Compound & Space group & Method & Result \\
\hline
SrIrSb & Pnma & r2SCAN & imaginary part of the dielectric constant due to interband transitions at 3 eV 8.1; imaginary part of the dielectric constant due to interband transitions at 5 eV 6.8 \\
Sc2ZnSn2 & P4/mbm & r2SCAN & imaginary part of the dielectric constant due to interband transitions at 0.5 eV 60; imaginary part of the dielectric constant due to interband transitions at 0.75 eV 38; imaginary part of the dielectric constant due to interband transitions at 1 eV 28; imaginary part of the dielectric constant due to interband transitions at 1.25 eV 25; imaginary part of the dielectric constant due to interband transitions at 1.5 eV 23; imaginary part of the dielectric constant due to interband transitions at 2 eV 26 \\
Pt6Cu5Sn & Cmmm & r2SCAN & imaginary part of the dielectric constant due to interband transitions at 0.5 eV 45; imaginary part of the dielectric constant due to interband transitions at 0.75 eV 34; imaginary part of the dielectric constant due to interband transitions at 1 eV 26; imaginary part of the dielectric constant due to interband transitions at 1.25 eV 21; imaginary part of the dielectric constant due to interband transitions at 1.5 eV 19; imaginary part of the dielectric constant due to interband transitions at 2 eV 18 \\
Ba3In2 & C2/c & r2SCAN & imaginary part of the dielectric constant due to interband transitions at 0.5 eV 30; imaginary part of the dielectric constant due to interband transitions at 0.75 eV 30; imaginary part of the dielectric constant due to interband transitions at 1 eV 33; imaginary part of the dielectric constant due to interband transitions at 1.25 eV 25; imaginary part of the dielectric constant due to interband transitions at 1.5 eV 15; imaginary part of the dielectric constant due to interband transitions at 2 eV 11 \\
W2TeSe3 & Pm & r²SCAN+rVV10 & imaginary part of the dielectric constant due to interband transitions at 0.5 eV 12; imaginary part of the dielectric constant due to interband transitions at 0.75 eV 13; imaginary part of the dielectric constant due to interband transitions at 1 eV 14; imaginary part of the dielectric constant due to interband transitions at 1.25 eV 11; imaginary part of the dielectric constant due to interband transitions at 1.5 eV 8.7; imaginary part of the dielectric constant due to interband transitions at 2 eV 6.6 \\
ScTlPo2 & R-3m & r²SCAN+rVV10 & imaginary part of the dielectric constant due to interband transitions at 0.5 eV 0.01; imaginary part of the dielectric constant due to interband transitions at 0.75 eV 0.10; imaginary part of the dielectric constant due to interband transitions at 1 eV 0.31; imaginary part of the dielectric constant due to interband transitions at 1.25 eV 0.67; imaginary part of the dielectric constant due to interband transitions at 1.5 eV 4.5; imaginary part of the dielectric constant due to interband transitions at 2 eV 9.1 \\
PtCu5Al6 & Immm & r2SCAN & imaginary part of the dielectric constant due to interband transitions at 0.5 eV 73; imaginary part of the dielectric constant due to interband transitions at 0.75 eV 47; imaginary part of the dielectric constant due to interband transitions at 1 eV 37; imaginary part of the dielectric constant due to interband transitions at 1.25 eV 44; imaginary part of the dielectric constant due to interband transitions at 1.5 eV 42; imaginary part of the dielectric constant due to interband transitions at 2 eV 29 \\
YScZnAl & F-43m & r2SCAN & imaginary part of the dielectric constant due to interband transitions at 0.5 eV 31; imaginary part of the dielectric constant due to interband transitions at 0.75 eV 6.4; imaginary part of the dielectric constant due to interband transitions at 1 eV 9.6; imaginary part of the dielectric constant due to interband transitions at 1.25 eV 23; imaginary part of the dielectric constant due to interband transitions at 1.5 eV 33; imaginary part of the dielectric constant due to interband transitions at 2 eV 24 \\
Mg4PdGa3 & P4/mmm & r2SCAN & imaginary part of the dielectric constant due to interband transitions at 0.5 eV 145; imaginary part of the dielectric constant due to interband transitions at 0.75 eV 64; imaginary part of the dielectric constant due to interband transitions at 1 eV 42; imaginary part of the dielectric constant due to interband transitions at 1.25 eV 25; imaginary part of the dielectric constant due to interband transitions at 1.5 eV 17; imaginary part of the dielectric constant due to interband transitions at 2 eV 10 \\
La3Ni2Pd2Si4 & Immm & r2SCAN & imaginary part of the dielectric constant due to interband transitions at 3 eV 11; imaginary part of the dielectric constant due to interband transitions at 5 eV 8.1 \\
CaAuGa3 & Cmcm & r2SCAN & imaginary part of the dielectric constant due to interband transitions at 0.5 eV 61; imaginary part of the dielectric constant due to interband transitions at 0.75 eV 43; imaginary part of the dielectric constant due to interband transitions at 1 eV 29; imaginary part of the dielectric constant due to interband transitions at 1.25 eV 21; imaginary part of the dielectric constant due to interband transitions at 1.5 eV 21; imaginary part of the dielectric constant due to interband transitions at 2 eV 15 \\
W2N3 & Cm & r2SCAN & imaginary part of the dielectric constant due to interband transitions at 3 eV 12; imaginary part of the dielectric constant due to interband transitions at 5 eV 11 \\
Mn2Ga5 & P4/mbm & r2SCAN & imaginary part of the dielectric constant due to interband transitions at 0.5 eV 94; imaginary part of the dielectric constant due to interband transitions at 0.75 eV 67; imaginary part of the dielectric constant due to interband transitions at 1 eV 53; imaginary part of the dielectric constant due to interband transitions at 1.25 eV 40; imaginary part of the dielectric constant due to interband transitions at 1.5 eV 33; imaginary part of the dielectric constant due to interband transitions at 2 eV 24 \\
Nb2B3 & Cmcm & r2SCAN & imaginary part of the dielectric constant due to interband transitions at 3 eV 14; imaginary part of the dielectric constant due to interband transitions at 5 eV 12 \\
4H-Ag & - & r2SCAN & imaginary part of the dielectric constant due to interband transitions at 3 eV 0.29; imaginary part of the dielectric constant due to interband transitions at 5 eV 4.2 \\
HfZrSb & P4/nmm & r2SCAN & imaginary part of the dielectric constant due to interband transitions at 3 eV 13; imaginary part of the dielectric constant due to interband transitions at 5 eV 9.5 \\